First-principles data

Ba$_{2}$LaWO$_{6}$ (P2$_{1}$/c) | HSE06 hybrid DFT | calculated min. direct gap 1.04 eV
Na$_{3}$PO$_{3}$Se (R3c) | HSE06 hybrid DFT | calculated min. direct gap 5.00 eV | calculated band gap with SOC 4.86 eV
AcWO$_{4}$Br (C2/m) | HSE06 hybrid DFT | calculated min. direct gap 4.33 eV | calculated band gap with SOC 4.00 eV | calculated direct band gap with SOC 4.26 eV
AgSc$_{5}$Te$_{8}$ (F-43m) | HSE06 hybrid DFT | calculated min. direct gap 1.41 eV | calculated band gap with SOC 1.17 eV | calculated direct band gap with SOC 1.17 eV
Sr$_{3}$AcFe$_{2}$O$_{8}$ (Amm2) | HSE06 hybrid DFT | calculated min. direct gap 0.96 eV | calculated band gap with SOC 0.93 eV
Mo2O3(PO4)2 (P21/m) | HSE06 hybrid DFT | calculated min. direct gap 3.15 eV | calculated band gap with SOC 3.14 eV
DyCu3S3 (R-3) | HSE06 hybrid DFT (remark: 4f levels left out) | calculated min. direct gap 2.50 eV; vs expt.: DyCu3S3 (trigonal, P-3): band gap = 1.6 eV (conductivity)
Mn4FeO8 (C2/m) | HSE06 hybrid DFT | calculated min. direct gap 1.93 eV
Na$_{2}$LiInF$_{6}$ (P2$_{1}$/c) | HSE06 hybrid DFT | calculated min. direct gap 7.68 eV | calculated band gap with SOC 7.67 eV
TlGeBrF2 (P21/m) | r2SCAN+rVV10 | calculated min. direct gap 3.39 eV | calculated band gap with SOC 3.15 eV
RbTlMgBr$_{6}$ (P312) | HSE06 hybrid DFT | calculated min. direct gap 2.70 eV | calculated band gap with SOC 2.55 eV | calculated direct band gap with SOC 2.57 eV
Ca$_{3}$SiO$_{4}$Br$_{2}$ (P-1) | HSE06 hybrid DFT | calculated min. direct gap 5.75 eV | calculated band gap with SOC 5.70 eV
Li$_{2}$Cr$_{3}$(P$_{2}$O$_{7}$)$_{2}$ (P-1) | HSE06 hybrid DFT | calculated min. direct gap 4.65 eV
Ba$_{4}$(CN$_{2}$)N$_{2}$ (Pnma) | HSE06 hybrid DFT | calculated min. direct gap 2.12 eV | calculated band gap with SOC 2.01 eV
Ba$_{2}$CdZnO$_{2}$Se$_{2}$ (P3m1) | HSE06 hybrid DFT | calculated min. direct gap 2.71 eV | calculated band gap with SOC 2.58 eV | calculated direct band gap with SOC 2.58 eV
ordered LaI$_{2.5}$Cl$_{0.5}$ (Pm) | HSE06 hybrid DFT | calculated min. direct gap 3.28 eV | calculated band gap with SOC 2.98 eV | calculated direct band gap with SOC 2.98 eV
C$_{8}$H$_{16}$F$_{4}$O$_{2}$Te (P-1) | HSE06 hybrid DFT | calculated min. direct gap 5.90 eV | calculated band gap with SOC 5.69 eV | calculated direct band gap with SOC 5.77 eV
Cs2PdI2Br4 (I4/mmm) | HSE06 hybrid DFT | calculated min. direct gap 1.44 eV | calculated band gap with SOC 0.99 eV | calculated direct band gap with SOC 1.36 eV
K2BaSb2O7 (I4/mmm) | r2SCAN meta-GGA | calculated min. direct gap 1.17 eV | calculated band gap with SOC 0.83 eV
LaCuMgSe$_{3}$ (P2$_{1}$/m) | HSE06 hybrid DFT | calculated min. direct gap 1.58 eV | calculated band gap with SOC 1.52 eV
Ca$_{6}$N$_{2}$Te$_{3}$ (I4/mmm) | HSE06 hybrid DFT | calculated min. direct gap 2.02 eV | calculated band gap with SOC 1.92 eV | calculated direct band gap with SOC 1.92 eV
BaCuHgF$_{6}$ (C2) | r2SCAN meta-GGA | calculated min. direct gap 2.39 eV | calculated band gap with SOC 2.38 eV
zinc monosulfide (ZnS) (P6$_{3}$mc) | HSE06 hybrid DFT | calculated min. direct gap 3.38 eV | calculated band gap with SOC 3.36 eV; vs expt.: ZnS (sphalerite, F-43m): band gap = 3.8 eV (p-type); ZnS (β, F-43m): band gap = 3.6 eV (0 K)
C$_{20}$H$_{14}$F$_{4}$I$_{2}$N$_{4}$O$_{2}$ (P-1) | HSE06 hybrid DFT | calculated min. direct gap 4.47 eV | calculated band gap with SOC 4.18 eV | calculated direct band gap with SOC 4.39 eV